Calculated properties

1. bond scission in a free SiF(OSiH3) molecule to form SiF and SiH3O: B2GP-PLYP-D3(BJ)//ωB97X-D3(BJ) (remark: not checked against measurements) 0 K bond dissociation energy 5.72 eV
2. the gas-phase dissociation SiF3(NMe2) → SiF2(NMe2) + F: PBE0-D3(BJ)//ωB97X-D3(BJ) (remark: not checked against measurements) 0 K bond dissociation energy 6.70 eV
3. reaction ZrH(g) → Zr(g) + H(g): B2GP-PLYP-D3(BJ)//ωB97X-D3(BJ) (remark: not checked against measurements; a ground state's spin is unsure; an atom's spin-orbit lowering may be too small) 0 K bond dissociation energy 2.38 eV
4. bond scission in a free TaCl(NH2) molecule to form TaCl and NH2: r2SCAN-D4//ωB97X-D3(BJ) (remark: not checked against measurements; a ground state's spin is unsure) 0 K bond dissociation energy 4.79 eV
5. gas-phase dissociation InMe2(SiH3) → InMe2 + SiH3: PBE0-D3(BJ)//ωB97X-D3(BJ) (remark: not checked against measurements) 0 K bond dissociation energy 2.60 eV
6. gas-phase dissociation Mo(MeCp) → Mo + MeCp: r2SCAN-D4//ωB97X-D3(BJ) (remark: not checked against measurements) 0 K bond dissociation energy 1.97 eV
7. gas-phase dissociation GeMe3(vinyl) → GeMe2(vinyl) + CH3: r2SCAN-D4//ωB97X-D3(BJ) (remark: not checked against measurements) 0 K bond dissociation energy 3.08 eV
8. bond scission in a free RhCl(PF3)2 molecule to form RhCl(PF3) and PF3: r2SCAN-D4//ωB97X-D3(BJ) (remark: not checked against measurements; a ground state's spin is unsure) 0 K bond dissociation energy 2.25 eV
9. gas-phase dissociation TiCpCl → TiCl + Cp: r2SCAN-D4//ωB97X-D3(BJ) (remark: not checked against measurements) 0 K bond dissociation energy 4.44 eV
10. the gas-phase dissociation SiCl2(NiPr2) → SiCl(NiPr2) + Cl: r2SCAN-D4//ωB97X-D3(BJ) (remark: not checked against measurements) 0 K bond dissociation energy 2.99 eV
11. reaction Si2H5Cl(g) → SiH2ClSiH2(g) + H(g), parent molecule: chlorodisilane: B2GP-PLYP-D3(BJ)//ωB97X-D3(BJ) (remark: not checked against measurements) 0 K bond dissociation energy 3.67 eV
12. gas-phase dissociation MoCl3(NEtMe) → MoCl2(NEtMe) + Cl: r2SCAN-D4//ωB97X-D3(BJ) (remark: not checked against measurements) 0 K bond dissociation energy 3.62 eV